First-principles data

an α-In2Se3-type monolayer of In2SSe2 (S-In-Se-In-Se from the bottom), the polar form is the one with its fourfold metal below, uniform polarization reversal at fixed lattice, starting with the fourfold metal below and sixfold above, s is the path length over all atoms by r2SCAN+rVV10 (remark: not checked against measurements) → height of the middle anion above the metals' mean at s = 2.63 Å -0.02 angstrom, height of the middle anion above the metals' mean at s = 3.04 Å -0.12 angstrom, height of the middle anion above the metals' mean at s = 3.43 Å -0.21 angstrom, height of the middle anion above the metals' mean at s = 3.81 Å -0.29 angstrom, height of the middle anion above the metals' mean at s = 4.2 Å -0.35 angstrom, height of the middle anion above the metals' mean at s = 4.58 Å -0.38 angstrom